First-principles data

r²SCAN run on (Gd,Ge):Hf0.5Zr0.5O2, tetragonal P42/nmc, 12.5% Gd plus 6.25% Ge cation-site substitution with compensating vacancies on 3.12% of O sites, stress-free, one quasi-random Hf13Zr13Gd4Ge2O62 cell (remark: not checked against measurements) finished: shortest pseudocubic lattice parameter = 5.114 Å, second-longest pseudocubic lattice parameter = 5.137 Å, long-axis lattice parameter of the pseudocubic cell = 5.188 Å
HSE run on O vacancy with 2 added H atoms near the amorphous Al2O3/amorphous InGaZnO4 interface, 2.0 Å into the amorphous Al2O3 from interface 2 (remark: one site in one model; one charge is only metastable; the passivant doesn't stay bonded at the defect; includes a wider rearrangement of the stack; an unsure charge correction; its depth differs with its charge; this method missed its lab check) finished: E_t − E_v (+4/+2), a-InGaZnO4 = 2.68 eV
GGA-PBEsol run on NiSi2 (Fm-3m) (remark: not checked against measurements) finished: ballistic conductance per unit area across the (001) plane = 0.544 ×10¹⁵ S/m², ballistic conductance per unit area across the (110) plane = 0.575 ×10¹⁵ S/m², ballistic conductance per unit area across the (111) plane = 0.613 ×10¹⁵ S/m², average Sharvin conductance per unit area over all plane orientations = 0.582 ×10¹⁵ S/m²
ωB97M-V//ωB97X-D3(BJ) run on gas-phase dissociative electron attachment e⁻ + MoMeCl → MoCl + CH3⁻ (remark: not checked against measurements) finished: thermochemical threshold E_th(0 K) = 2.27 eV
HSE06 (partly with r2SCAN force constants) + T-matrix and Boltzmann transport run on wurtzite AlN (P63mc), Sn on Al's site, charge -1, no free-carrier scattering, 1e20 defects/cm³, averaged over directions (remark: the same calculation in r2SCAN missed its lab check on dopants that give free carriers; the defect's scattering is probably a little low) finished: 300 K lattice thermal conductivity with phonon MFPs boundary-limited to 20 nm = 26.2 W/(m K), 300 K lattice thermal conductivity with phonon MFPs boundary-limited to 100 nm = 49.1 W/(m K), 300 K lattice thermal conductivity with phonon MFPs boundary-limited to 1000 nm = 68.0 W/(m K)
HSE06 ΔSCF on r2SCAN geometries run on a-InGaZnO (In:Ga:Zn = 3:1:1), O atom (neighbours Ga at 1.88 Å (which has 4 O), Zn at 2.04 Å (3 O), In at 2.12 Å (5 O), Zn at 2.15 Å (5 O); 2.56 Å from the defect) at an O vacancy (charge 0; the missing O was bonded to 2 In and 2 Zn; nearest metals In at 1.8 Å, Zn at 2.0 Å, Zn at 2.1 Å, In at 2.4 Å and Zn at 3.2 Å) (remark: not checked against measurements; a learned potential made the glass) finished: O 1s XPS binding energy shift vs. the mean over O atoms in the defect-free film = 0.61 eV
r2SCAN molecular dynamics run on silicon carbide (P6_3mc), primary knock-on silicon atom, 4H polytype, on one of the polytype's inequivalent sites, bonded to 4 C, 192-atom cell at 0 K, kicked along [-0.2 -0.8 1 0.35], 54° from pointing at a bonded neighbour, on a line that passes 0.7 Å from the Si atom 4.3 Å ahead, one trajectory after a recoil of 67.5 eV finished: recoil atom kinetic energy after 3.67 fs = 61.26 eV, recoil atom kinetic energy after 5.28 fs = 57.79 eV, recoil atom kinetic energy after 7.5 fs = 54.80 eV, recoil atom kinetic energy after 10.97 fs = 48.96 eV, recoil atom kinetic energy after 16.72 fs = 19.84 eV, recoil atom kinetic energy after 24.44 fs = 0.05 eV
PBE0-D3(BJ)//ωB97X-D3(BJ) run on the gas-phase dissociative electron attachment e⁻ + Zr(OMe)4(CO) → Zr(OMe)4⁻ + CO (remark: not checked against measurements) finished: thermochemical threshold E_th(0 K) = 0.60 eV